## CaAu2Ga5 in C2/m
r²SCAN results
ε″ (interband, 3 eV): 14
ε″ (interband, 5 eV): 4.1

## tetragonal HfZrRh in P4/mmm, tetragonal
r²SCAN results
ε″ (interband, 3 eV): 17
ε″ (interband, 5 eV): 9.2

## orthorhombic Sr3SnGe3 in Cmcm, orthorhombic
r²SCAN results
ε″ (interband, 0.5 eV): 34
ε″ (interband, 0.75 eV): 17
ε″ (interband, 1 eV): 19
ε″ (interband, 1.25 eV): 15
ε″ (interband, 1.5 eV): 17
ε″ (interband, 2 eV): 17

## tetragonal La4ZnAl3 in P4/mmm, tetragonal
r²SCAN results
ε″ (interband, 3 eV): 10
ε″ (interband, 5 eV): 4.5